Simulation summary

When the reaction Ni(CH2CHCH2)Cp(g) + SiH3CH3(g) → NiSi(s) + 9/5 CpH(g) + 13/5 H2(g) is calculated with optB88-vdW//rev-vdW-DF2 (remark: this method missed its lab check, putting depositions too far uphill), the electronic energy of reaction is -0.32 eV, the Gibbs free energy of reaction at 200 °C and 1 bar partial pressure of each gas is -1.85 eV, the Gibbs free energy of reaction at 300 °C and 1 bar partial pressure of each gas is -2.11 eV and the Gibbs free energy of reaction at 400 °C and 1 bar partial pressure of each gas is -2.38 eV.
We ran rev-vdW-DF2 on the reaction Mo(C6H6)(CO)3(g) + 3/2 O2(g) → Mo(s) + C6H6(g) + 3 CO2(g) (remark: this method missed its lab check, putting depositions too far uphill) and found that its electronic energy of reaction is -7.25 eV, its Gibbs free energy of reaction at 200 °C and 1 bar partial pressure of each gas is -7.97 eV, its Gibbs free energy of reaction at 300 °C and 1 bar partial pressure of each gas is -8.13 eV and its Gibbs free energy of reaction at 400 °C and 1 bar partial pressure of each gas is -8.28 eV.
When the reaction Sc(Me-amd)3(g) + 2 [AlCl3]2(g) + 4 H2(g) → Al3Sc(s) + Al(Me-amd)Cl2(g) + 2 CH3CHNCH3(g) + 2 HCN(g) + 10 HCl(g) (Me-amd: N,N'-dimethylacetamidinate) is calculated with rev-vdW-DF2 (remark: this method missed its lab check, putting depositions too far uphill), the electronic energy of reaction is 16.94 eV, the Gibbs free energy of reaction at 200 °C and 1 bar partial pressure of each gas is 10.69 eV, the Gibbs free energy of reaction at 300 °C and 1 bar partial pressure of each gas is 9.50 eV and the Gibbs free energy of reaction at 400 °C and 1 bar partial pressure of each gas is 8.31 eV.
When the reaction Rh(acac)3(g) + 7/2 CH3CH(CH3)OH(g) → Rh(s) + Hacac(g) + 7/2 CH3C(CH3)O(g) + 4 CH3CHO(g) + C2H4(g) (Hacac: acetylacetone (enol), acac: acetylacetonate) is calculated with r2SCAN+rVV10//rev-vdW-DF2 (remark: this method missed its lab check, putting depositions too far uphill), the electronic energy of reaction is 4.48 eV, the Gibbs free energy of reaction at 200 °C and 1 bar partial pressure of each gas is -0.71 eV, the Gibbs free energy of reaction at 300 °C and 1 bar partial pressure of each gas is -1.65 eV and the Gibbs free energy of reaction at 400 °C and 1 bar partial pressure of each gas is -2.59 eV.
When the reaction Rh(CH2CHCHCH2)Cp(g) → Rh(s) + 25/4 C(s) + 11/4 CH4(g) is calculated with optB88-vdW//rev-vdW-DF2 (remark: this method missed its lab check, putting depositions too far uphill), the electronic energy of reaction is -4.88 eV, the Gibbs free energy of reaction at 200 °C and 1 bar partial pressure of each gas is -5.84 eV, the Gibbs free energy of reaction at 300 °C and 1 bar partial pressure of each gas is -6.02 eV and the Gibbs free energy of reaction at 400 °C and 1 bar partial pressure of each gas is -6.19 eV.
We ran rev-vdW-DF2 on the reaction RhF6(g) + 4 [Al(CH3)2Cl]2(g) + 9/2 H2(g) → RhAl(s) + 4 Al(CH3)Cl2(g) + 3 Al(CH3)F2(g) + 9 CH4(g) (remark: this method missed its lab check, putting depositions too far uphill) and found that its electronic energy of reaction is -17.75 eV, its Gibbs free energy of reaction at 200 °C and 1 bar partial pressure of each gas is -21.80 eV, its Gibbs free energy of reaction at 300 °C and 1 bar partial pressure of each gas is -22.72 eV and its Gibbs free energy of reaction at 400 °C and 1 bar partial pressure of each gas is -23.60 eV.
When the reaction MoO2Cl2(g) + 5 SiH3CH3(g) → MoSi2(s) + SiCl2(g) + 2 SiO(g) + 15/2 H2(g) + 5 CH3(g) is calculated with RPBE//rev-vdW-DF2 (remark: this method missed its lab check, putting depositions too far uphill), the electronic energy of reaction is 12.22 eV, the Gibbs free energy of reaction at 200 °C and 1 bar partial pressure of each gas is 5.54 eV, the Gibbs free energy of reaction at 300 °C and 1 bar partial pressure of each gas is 4.34 eV and the Gibbs free energy of reaction at 400 °C and 1 bar partial pressure of each gas is 3.13 eV.
When the reaction Ru(PF3)5(g) → Ru(s) + 5 PF3(g) is calculated with r2SCAN+rVV10//rev-vdW-DF2 (remark: this method missed its lab check, putting depositions too far uphill), the electronic energy of reaction is 3.52 eV, the Gibbs free energy of reaction at 200 °C and 1 bar partial pressure of each gas is 0.06 eV, the Gibbs free energy of reaction at 300 °C and 1 bar partial pressure of each gas is -0.59 eV and the Gibbs free energy of reaction at 400 °C and 1 bar partial pressure of each gas is -1.22 eV.
When the reaction CoCp(CO)2(g) + 5/2 H2(g) → Co(s) + CH3CHCH2(g) + C2H4(g) + 2 CO(g) is calculated with optB88-vdW//rev-vdW-DF2 (remark: this method missed its lab check, putting depositions too far uphill), the electronic energy of reaction is 0.81 eV, the Gibbs free energy of reaction at 200 °C and 1 bar partial pressure of each gas is 0.32 eV, the Gibbs free energy of reaction at 300 °C and 1 bar partial pressure of each gas is 0.16 eV and the Gibbs free energy of reaction at 400 °C and 1 bar partial pressure of each gas is 0.01 eV.
When the reaction Co(iPr-dad)2(g) + 2 SiH2I2(g) → CoSi2(s) + 2 CH3CH(CH3)NCCHNC(CH3)CH3(g) + 4 H2(g) + 4 I(g) (iPr-dad: 1,4-diisopropyl-1,4-diazabutadiene) is calculated with r2SCAN+rVV10//rev-vdW-DF2 (remark: this method missed its lab check, putting depositions too far uphill), the electronic energy of reaction is 9.88 eV, the Gibbs free energy of reaction at 200 °C and 1 bar partial pressure of each gas is 5.07 eV, the Gibbs free energy of reaction at 300 °C and 1 bar partial pressure of each gas is 4.18 eV and the Gibbs free energy of reaction at 400 °C and 1 bar partial pressure of each gas is 3.29 eV.
We ran rev-vdW-DF2 on the reaction Ti(N(CH3)2)2Cl2(g) + 2 SiCl4(g) + 4 H2(g) → TiSi2(s) + 2 CH3NCH2(g) + 10 HCl(g) (remark: this method missed its lab check, putting depositions too far uphill) and found that its electronic energy of reaction is 10.41 eV, its Gibbs free energy of reaction at 200 °C and 1 bar partial pressure of each gas is 6.50 eV, its Gibbs free energy of reaction at 300 °C and 1 bar partial pressure of each gas is 5.76 eV and its Gibbs free energy of reaction at 400 °C and 1 bar partial pressure of each gas is 5.01 eV.
We ran rev-vdW-DF2 on the reaction Ni(iPr-dad)2(g) + 4 SiH2I2(g) → NiSi2(s) + iPr-dad(g) + 2 SiI4(g) + CH3CHCH2(g) + CH2CCH2(g) + 2 HCN(g) + 6 H2(g) (iPr-dad: 1,4-diisopropyl-1,4-diazabutadiene) (remark: this method missed its lab check, putting depositions too far uphill) and found that its electronic energy of reaction is 5.08 eV, its Gibbs free energy of reaction at 200 °C and 1 bar partial pressure of each gas is -1.19 eV, its Gibbs free energy of reaction at 300 °C and 1 bar partial pressure of each gas is -2.29 eV and its Gibbs free energy of reaction at 400 °C and 1 bar partial pressure of each gas is -3.41 eV.
We ran optB88-vdW//rev-vdW-DF2 on the reaction Al(C2H5)3(g) + Ni(CO)4(g) → NiAl(s) + 3 C2H4(g) + 4 CO(g) + 3/2 H2(g) (remark: this method missed its lab check, putting depositions too far uphill) and found that its electronic energy of reaction is 4.19 eV, its Gibbs free energy of reaction at 200 °C and 1 bar partial pressure of each gas is -0.50 eV, its Gibbs free energy of reaction at 300 °C and 1 bar partial pressure of each gas is -1.35 eV and its Gibbs free energy of reaction at 400 °C and 1 bar partial pressure of each gas is -2.19 eV.
We ran rev-vdW-DF2 on the reaction WCl6(g) + 7/2 SiH3N(CH3)2(g) → WSi2(s) + 3/2 SiCl4(g) + 7/2 HN(CH3)2(g) + 7/2 H2(g) (remark: this method missed its lab check, putting depositions too far uphill) and found that its electronic energy of reaction is -3.87 eV, its Gibbs free energy of reaction at 200 °C and 1 bar partial pressure of each gas is -5.88 eV, its Gibbs free energy of reaction at 300 °C and 1 bar partial pressure of each gas is -6.31 eV and its Gibbs free energy of reaction at 400 °C and 1 bar partial pressure of each gas is -6.74 eV.
We ran rev-vdW-DF2 on the reaction 10/3 RuAl(s) + Ru(CO)5(g) → 5/3 Al2O3(s) + 13/3 Ru(s) + 5 C(s) (remark: this method missed its lab check, putting depositions too far uphill) and found that its electronic energy of reaction is -15.84 eV, its Gibbs free energy of reaction at 200 °C and 1 bar partial pressure of each gas is -13.68 eV, its Gibbs free energy of reaction at 300 °C and 1 bar partial pressure of each gas is -13.25 eV and its Gibbs free energy of reaction at 400 °C and 1 bar partial pressure of each gas is -12.81 eV.
We ran optB88-vdW//rev-vdW-DF2 on the reaction 3 NiSi(s) + Si3H8(g) → 3 NiSi2(s) + 4 H2(g) (remark: not checked against measurements) and found that its electronic energy of reaction is -0.44 eV, its Gibbs free energy of reaction at 200 °C and 1 bar partial pressure of each gas is -1.91 eV, its Gibbs free energy of reaction at 300 °C and 1 bar partial pressure of each gas is -2.18 eV and its Gibbs free energy of reaction at 400 °C and 1 bar partial pressure of each gas is -2.46 eV.
We ran optB88-vdW//rev-vdW-DF2 on the reaction [CoCl2]2(g) → 2 CoCl2(s) (remark: this method missed its lab check, putting depositions too far uphill) and found that its electronic energy of reaction is -2.57 eV, its Gibbs free energy of reaction at 200 °C and 1 bar partial pressure of each gas is -1.34 eV, its Gibbs free energy of reaction at 300 °C and 1 bar partial pressure of each gas is -1.09 eV and its Gibbs free energy of reaction at 400 °C and 1 bar partial pressure of each gas is -0.85 eV.
When the reaction 5 CoSi(s) + Co(tmeda)Cl2(g) → 3 Co2Si(s) + 1/2 Si3N4(s) + 2 C(s) + 1/2 SiCl4(g) + 4 CH4(g) (tmeda: tetramethylethylenediamine) is calculated with r2SCAN+rVV10//rev-vdW-DF2 (remark: this method missed its lab check, putting depositions too far uphill), the electronic energy of reaction is -5.00 eV, the Gibbs free energy of reaction at 200 °C and 1 bar partial pressure of each gas is -7.55 eV, the Gibbs free energy of reaction at 300 °C and 1 bar partial pressure of each gas is -7.98 eV and the Gibbs free energy of reaction at 400 °C and 1 bar partial pressure of each gas is -8.42 eV.
We ran r2SCAN+rVV10//rev-vdW-DF2 on the reaction 2 Ru(dmbd)(CO)3(g) + 3 SiCl4(g) + 4 H2(g) → Ru2Si3(s) + 4 CH3CCH(g) + 6 CO(g) + 12 HCl(g) (dmbd: 2,3-dimethylbutadiene) (remark: this method missed its lab check, putting depositions too far uphill) and found that its electronic energy of reaction is 20.65 eV, its Gibbs free energy of reaction at 200 °C and 1 bar partial pressure of each gas is 9.97 eV, its Gibbs free energy of reaction at 300 °C and 1 bar partial pressure of each gas is 7.97 eV and its Gibbs free energy of reaction at 400 °C and 1 bar partial pressure of each gas is 5.98 eV.
We ran RPBE//rev-vdW-DF2 on the reaction 13 AlH(CH3)2(g) + TiF4(g) → Al3Ti(s) + 6 Al(CH3)3(g) + 4 Al(CH3)2F(g) + 13/2 H2(g) (remark: this method missed its lab check, putting depositions too far uphill) and found that its electronic energy of reaction is -6.70 eV, its Gibbs free energy of reaction at 200 °C and 1 bar partial pressure of each gas is -6.67 eV, its Gibbs free energy of reaction at 300 °C and 1 bar partial pressure of each gas is -6.73 eV and its Gibbs free energy of reaction at 400 °C and 1 bar partial pressure of each gas is -6.79 eV.
We ran rev-vdW-DF2 on the reaction IrCp(CO)2(g) + 1/2 CH3CH(CH3)OH(g) → Ir(s) + CpH(g) + 1/2 CH3C(CH2)OH(g) + 2 CO(g) (remark: this method missed its lab check, putting depositions too far uphill) and found that its electronic energy of reaction is 1.78 eV, its Gibbs free energy of reaction at 200 °C and 1 bar partial pressure of each gas is 0.22 eV, its Gibbs free energy of reaction at 300 °C and 1 bar partial pressure of each gas is -0.08 eV and its Gibbs free energy of reaction at 400 °C and 1 bar partial pressure of each gas is -0.36 eV.
We ran r2SCAN+rVV10//rev-vdW-DF2 on the reaction TiCl4(g) + 5/2 [AlI3]2(g) + 7/2 H2(g) → TiAl(s) + 4 AlClI2(g) + 7 HI(g) (remark: this method missed its lab check, putting depositions too far uphill) and found that its electronic energy of reaction is 9.47 eV, its Gibbs free energy of reaction at 200 °C and 1 bar partial pressure of each gas is 5.97 eV, its Gibbs free energy of reaction at 300 °C and 1 bar partial pressure of each gas is 5.32 eV and its Gibbs free energy of reaction at 400 °C and 1 bar partial pressure of each gas is 4.68 eV.
When the reaction 10/3 RhAl(s) + Rh(Me-amd)(CO)2(g) → 2/3 Al2O3(s) + 2 AlN(s) + 13/3 Rh(s) + 15/4 C(s) + 9/4 CH4(g) (Me-amd: N,N'-dimethylacetamidinate) is calculated with r2SCAN+rVV10//rev-vdW-DF2 (remark: this method missed its lab check, putting depositions too far uphill), the electronic energy of reaction is -9.31 eV, the Gibbs free energy of reaction at 200 °C and 1 bar partial pressure of each gas is -9.28 eV, the Gibbs free energy of reaction at 300 °C and 1 bar partial pressure of each gas is -9.24 eV and the Gibbs free energy of reaction at 400 °C and 1 bar partial pressure of each gas is -9.19 eV.
When the reaction Nb(CH3O)5(g) + 4 SiH3Cl(g) → NbSi2(s) + 2 SiCl2(g) + 5 CO(g) + 27/2 H2(g) is calculated with RPBE//rev-vdW-DF2 (remark: this method missed its lab check, putting depositions too far uphill), the electronic energy of reaction is 10.79 eV, the Gibbs free energy of reaction at 200 °C and 1 bar partial pressure of each gas is -0.65 eV, the Gibbs free energy of reaction at 300 °C and 1 bar partial pressure of each gas is -2.59 eV and the Gibbs free energy of reaction at 400 °C and 1 bar partial pressure of each gas is -4.55 eV.